formula  space group  functional  G-modulus [GPa]  modulus of elasticity [GPa]
BiIrSe2  R-3m  r2SCAN+rVV10  19  52
Y2CF2  P-3m1  r2SCAN meta-GGA  75  187
Cu3GaS4  Pmn21  r2SCAN meta-GGA  27  74
BaO12SrTh2V4  Pm  r2SCAN+U  79  205